triclinic ordered AlP0.5As0.5 (P1, no. 1); r²SCAN; volume per atom: 21.6 Å3/atom